Calculated properties

Compound; Symmetry; System; observed; Functional; Remark; Result
zircon-type holmium(III) arsenate; -; -; -; r²SCAN+rVV10; 4f moments left out; net magnetic moment 0.00 μB/atom
strontium lutetium oxide; Cmcm, #63; -; -; Boltzmann equation in r²SCAN; -; "share of the lattice thermal conductivity that is tunnelling between modes at 300 K by the Boltzmann equation in r2SCAN 3.70 %; ratio of the lattice thermal conductivity in r2SCAN at 300 K in the best direction to that in the worst 1.96; lattice thermal conductivity in r2SCAN at 300 K in the worst direction 6.34 W/(m K); mean width of the phonons, as a share of their frequency, in r2SCAN at 300 K 1.9 %; mean lattice thermal conductivity at 300 K by the Boltzmann equation in r2SCAN 8.91 W/(m K)"
La3B2N4; Immm, #71; (100) facet; -; DFT-r2SCAN; -; work function 3.01 eV
PrPtSb; P63mc, #186; -; -; DFT-r2SCAN; -; volume 24.8 Å³/atom
Sc3AsSe2; P-3m1; -; -; linear response in r²SCAN; -; electron-phonon coupling λ 0.49
Ag5AuCd4; P-1, #2; -; -; DFT-r2SCAN; -; net magnetic moment 0.00 μB/atom
SrCuScTe3; Cmcm; carriers: holes, per-atom: 0.1; -; DFT-r2SCAN; -; "superconducting temperature with 0.1 holes per atom in r2SCAN 0.0 K; superconducting temperature by anisotropic theory with 0.1 holes per atom in r2SCAN 0.0 K; electron-phonon coupling λ with 0.1 holes per atom in r2SCAN 0.23; logarithmic mean energy of the phonons that couple with 0.1 holes per atom in r2SCAN 8.8 meV"
SrMn2P2; I4/mmm; -; -; Boltzmann equation in r²SCAN; without scattering by spins; "ratio of the best direction's lattice thermal conductivity to the worst's at 300 K by the Boltzmann equation in r2SCAN 2.26; lattice thermal conductivity in its worst direction at 300 K by the Boltzmann equation in r2SCAN 2.89 W/(m K); mean lattice thermal conductivity in r2SCAN at 300 K 5.31 W/(m K)"
DyTaO4; P2/c; (010) surface; -; DFT-r2SCAN; 4f levels left out; ionization energy 7.88 eV
Fe3Ge2; P-6m2; -; Fe1.5Ge (alloy, Ni2In type, P63/mmc): saturation moment per atom 0.84 μB; DFT-r2SCAN; -; "largest atomic moment 2.72 μB; magnetisation 1.19 T; size of the spin polarisation at Fermi level 34 %; lead of parallel spins over the best other order 46 meV per magnetic atom"
Ti10Ga3Sb3; Fmm2, #42; -; -; DFT-PBEsol; -; "logarithmic mean energy of the phonons that couple 18.6 meV; London penetration depth without defects 110 nm; coherence length without defects 1699 nm; product of λ and the phonons' mean square energy 176 meV²"
MnFe3Al4; P4/mmm, #123; -; -; r²SCAN, with independent particles; -; "film's extinction coefficient k at 193 nm 2.53; film's refractive index n at 193 nm 1.62"
ZrSnO4; P2/c; temperature: 900, bands: hse06, carriers: holes, doping: 19; -; phonons at Γ and the response to a field (r²SCAN); -; "static permittivity, as AMSET was given it 18.2; polar phonon's effective energy 75 meV"
Ni3Fe2(SeO3)6·2H2O; P-1; gap: own, wavelength: 193, period: 100, width: 30, height: 150; -; r²SCAN+U, with independent particles; -; "film's refractive index n at 193 nm 2.08; film's extinction coefficient k at 193 nm 1.00"
KLuZnTe3; Cmcm, #63; -; -; DFT-r2SCAN; -; "Debye mean of the sound speeds 1.31 km/s; highest sound speed in any direction 3.43 km/s; lowest sound speed in any direction 0.40 km/s; acoustic impedance of a polycrystal 14.0 MRayl; least lattice thermal conductivity at 300 K by Cahill's model 0.27 W/(m K)"
KReO4; I41/a; -; formation enthalpy -1104 kJ/mol (298.15 K); DFT-r2SCAN; -; formation energy -2.05 eV/atom
Nb2OsB2; P4/mnc, #128; (212) facet; -; DFT-r2SCAN; -; work function 4.34 eV
Ge2SeS; Pmc21; -; -; r²SCAN+rVV10; -; "density 4.75 g/cm³; energy above competing phases 31 meV/atom; cohesive energy 3.70 eV/atom"
MnAs2Se4; C2/m, #12; -; -; r²SCAN+rVV10; -; "largest atomic moment 4.33 μB; magnetisation 0.00 T; lead of parallel spins over the best other order -16 meV per magnetic atom"
SrSnGeO5; P-1, #2; -; -; DFT-r2SCAN; -; "density 5.50 g/cm³; energy above competing phases -21 meV/atom; cohesive energy 5.15 eV/atom"
magnesium disulfate; P-1, #2; -; -; DFT-r2SCAN; -; bulk modulus 37 GPa
Cs3ErS3; C2/m; -; -; a model fitted to full electron-phonon transport (PBEsol, on bands fitted to HSE06's); -; best power factor with holes, as a mean over directions, by a model fitted to full matrix elements 1.0 μW/(cm K²)
Pt2ZnGa; P4/mmm, #123; (112) facet; -; r²SCAN+rVV10; -; surface energy 1.57 J/m2
Cd3Ti2O7; Cmc21, #36; -; -; DFT-r2SCAN; -; "lattice thermal conductivity along a at 300 K by the Boltzmann equation in r2SCAN 2.46 W/(m K); lattice thermal conductivity along b at 300 K by the Boltzmann equation in r2SCAN 2.59 W/(m K); lattice thermal conductivity along c at 300 K by the Boltzmann equation in r2SCAN 2.56 W/(m K); free path beyond which half of the heat is carried at 300 K by the Boltzmann equation in r2SCAN 28.2 nm; mean lattice thermal conductivity with one isotope of each element at 300 K by the Boltzmann equation in r2SCAN 2.54 W/(m K); share of the heat-carrying phonons' scattering that is by four-phonon collisions at 300 K by the Boltzmann equation in r2SCAN 12.8 %"
monoclinic tantalum trisulphide; -; -; -; r²SCAN+rVV10; -; "plasma frequency along b 3.55 eV; plasma frequency along c 0.29 eV; highest plasma frequency of any direction 3.55 eV"
Ba2Pt3; P-3m1, #164; -; -; DFT-r2SCAN; -; formation energy -0.65 eV/atom
BiGaTeO6; P312, #149; -; -; DFT-r2SCAN; -; "lattice thermal conductivity along a at 300 K by the Boltzmann equation in r2SCAN 5.93 W/(m K); lattice thermal conductivity along b at 300 K by the Boltzmann equation in r2SCAN 5.93 W/(m K); lattice thermal conductivity along c at 300 K by the Boltzmann equation in r2SCAN 4.69 W/(m K); free path beyond which half of the heat is carried at 300 K by the Boltzmann equation in r2SCAN 21.9 nm; mean lattice thermal conductivity with one isotope of each element at 300 K by the Boltzmann equation in r2SCAN 5.54 W/(m K); share of the heat-carrying phonons' scattering that is by four-phonon collisions at 300 K by the Boltzmann equation in r2SCAN 8.3 %"
Ag2HgSnSe2S2; C2, #5; -; -; r²SCAN+rVV10; -; net magnetic moment 0.00 μB/atom
monoclinic manganese(II) metavanadate; -; -; -; r²SCAN+U; -; "density 4.13 g/cm³; energy above competing phases -16 meV/atom"
Ag2Ga2Te3S; C2, #5; temperature: 600, bands: hse06, carriers: holes, doping: 19; -; AMSET without the carriers' screening of phonons (r²SCAN's bands fitted to HSE06's, with spin-orbit coupling); -; "Seebeck coefficient with 10¹⁹ holes per cm³ at 600 K by AMSET 341 μV/K; peak power factor with holes at 600 K by AMSET 10.8 μW/(cm K²); peak power factor with holes at 600 K by AMSET along the best axis 14.3 μW/(cm K²); ratio of the best axis's peak power factor with holes at 600 K by AMSET to the worst axis's at that doping 1.7; peak figure of merit with holes at 600 K for an assumed lattice 0.42"
Ba2P7Br; P21/m; -; -; PBEsol, with the gap widened to HSE06's; -; "electronic permittivity with the gap widened to HSE06's 6.3; static permittivity with the gap widened to HSE06's 12.9"
Sn2Sb2Se5; P-3m1, #164; (0001) facet; -; DFT-r2SCAN; -; surface energy 0.04 J/m2